In3Ga2B2P7 (R3m)
functional: r2SCAN+SOC
formation enthalpy: -0.12 eV per atom

Sc2InGaN4 (Cmmm, #65), +2.4% biaxial strain in the (100) plane
functional: PBEsol
average volume per atom: 11.5 A^3/atom